| compound | system | method | remark | change in adsorption energy from the clean surface (positive if weaker) [eV] |
|---|---|---|---|---|
| NO on Rh(111) with 1.3 hfac nm⁻² preadsorbed | 1.57 nm² cell, hfac: hexafluoroacetylacetonate | rev-vdW-DF2 | this method missed its lab check on clean surfaces; the clean surface's cell may differ in width | 0.03 |